Simulation summary

With r2SCAN, we obtain for CsMn2(PO4)2 [I-4] a density of 3.08 g/cm³, an energy above competing phases of 66 meV/atom and a cohesive energy of 5.10 eV/atom. With r2SCAN+U, we obtain for Cs2MnF5 [I4mm] a density of 3.86 g/cm³ and an energy above competing phases of 73 meV/atom. With r2SCAN+U, we obtain for MnCl2 [I-42d] a density of 2.47 g/cm³ and an energy above competing phases of 79 meV/atom. In the lab, MnCl2 (hexagonal, R-3m) shows a density of 2.98 g/cm³ (298 K). Calculations on Fe2O(AsO4) [Cc] with PBEsol yield a density of 4.57 g/cm³. With r2SCAN, we obtain for Ba2PmBiO6 [C2/m] a density of 7.28 g/cm³ and an energy above competing phases of -94 meV/atom. With r2SCAN, we obtain for La2Co2Ni2P3 [I-4m2] a density of 6.89 g/cm³, an energy above competing phases of 98 meV/atom, a cohesive energy of 5.01 eV/atom and a states at Fermi level of 0.32 per eV per atom. Calculations on Cs2Cu2TiSe4 [P42/mcm] with r2SCAN+rVV10 yield a density of 5.20 g/cm³, an energy above competing phases of -61 meV/atom and a cohesive energy of 3.99 eV/atom. Calculations on GdPtZn2Ga2 [Cmcm] with r2SCAN+rVV10 yield a density of 9.77 g/cm³, a cohesive energy of 3.93 eV/atom and a states at Fermi level of 0.316 per eV per atom. With r2SCAN, we obtain for SiP2O7 [P6_3/m] a density of 2.90 g/cm³, an energy above competing phases of 6 meV/atom and a cohesive energy of 5.61 eV/atom. When SiP2O7 (AIII, monoclinic, P21/c) is measured, the density is 3.046 g/cm³ (single crystal, X-ray density, X-ray diffraction). With r2SCAN, we obtain for Cu2MnIn [Fm-3m] a density of 8.39 g/cm³, a cohesive energy of 3.41 eV/atom and a states at Fermi level of 0.34 per eV per atom. In the lab, it shows a density of 8.24 g/cm³ (Heusler). Calculations on KReO2(CN)2 [P4/mmm] with r2SCAN yield a density of 3.81 g/cm³, an energy above competing phases of 196 meV/atom, a cohesive energy of 5.56 eV/atom and a states at Fermi level of 0.13 per eV per atom. Calculations on KBaLaTiO5 [P4/n] with r2SCAN yield a density of 5.07 g/cm³ and a cohesive energy of 5.94 eV/atom.